Q: What does the study of a defect (r²SCAN, against HSE06's band edges) give for potassium substituting for zinc in CuZn₂GaTe₄ (#121)?
A: The defect formation energy (DFE) with E$_F$ at the center of the band gap, under defect-favoring growth conditions is 2.03 eV.

Task: estimate the the study of a defect (r²SCAN, against HSE06's band edges) result for the Co interstitial ($\mathrm{Co_{i}}$) in Ga4 Hg1 Sb4 Te1 (R3m).
Answer: defect formation energy (DFE) with E$_F$ at the center of the band gap, under defect-favoring growth conditions 1.98 eV and midgap interstitial formation energy E$_{form}$ relative to the elemental phase 1.41 eV